r2SCAN meta-GGA run on (111)-oriented L12 MnNi₃ surface finished: surface energy = 2.19 J/m2
HSE06 hybrid DFT run on VO (Pmmn) finished: net magnetic moment = 0.00 μB/atom
r2SCAN+U+rVV10 run on Mg4VO5 (I4/m) finished: net magnetic moment = 0.00 μB/atom
r2SCAN meta-GGA run on (111)-oriented Sc₂Au₂Sn surface (P4/mbm) finished: work function = 3.82 eV
r2SCAN+rVV10 run on Mn2Se3 (R-3) finished: largest atomic moment = 4.09 μB, magnetisation = 0.89 T, size of the spin polarisation at Fermi level = 100 %, lead of parallel spins over the best other order = 32 meV per magnetic atom
r2SCAN+rVV10 run on LiMnAlF₆ (P321) finished: density = 3.53 g/cm³, energy above competing phases = -17 meV/atom, cohesive energy = 5.00 eV/atom; vs experimental value: LiMnAlF6 (trigonal): density = 3.45 g/cm³ (X-ray density)
r2SCAN linear response run on Fe₆AlGe (P4/mmm), transition: Curie finished: mean-field Curie temperature by linear response = 1776 K, Curie-Weiss temperature by linear response = 1773 K, magnon bandwidth by linear response = 641 meV
the RPA on a reaction (on r2SCAN's orbitals, with some energies from r2SCAN) run on NiCoS4 (P21/c) (remark: from its rivals) finished: mean voltage with Li down to 0.05 V by the RPA = 2.03 V
r2SCAN meta-GGA run on L12 Fe₃Ni (Pm-3m) finished: volume = 11.7 Å³/atom
r2SCANh run on K₃FeO₃ (C2/m) finished: net magnetic moment = 0.00 μB/atom
r2SCAN meta-GGA run on ZrTi₂Ge (Cmcm) finished: net magnetic moment = 0.00 μB/atom
r2SCAN meta-GGA run on SrRh2H7 (I4/mmm) finished: net magnetic moment = 0.00 μB/atom
PBEsol+DMFT at 600 K with a fixed double counting, paramagnetic run on ZrFe₄Al (F-43m) finished: paramagnet's gap by DMFT = 0.0 eV, mass enhancement by DMFT = 2.58, electronic heat capacity coefficient γ by DMFT, per formula unit = 64.6 mJ/(mol K²), largest instantaneous local moment along one axis by DMFT = 2.06 μB, paramagnet's largest lasting local moment along one axis by DMFT = 1.10 μB
r2SCAN meta-GGA run on K₂Cu₅Te₅ (Cmcm) finished: volume = 25.9 Å³/atom
r2SCAN+U run on PbCrO(BO₃) (Pnma) finished: shear modulus = 49 GPa, Young's modulus = 124 GPa
HSE06 hybrid DFT run on Ca₂InSbN₄ (Pmn2₁) finished: computed band gap = 1.97 eV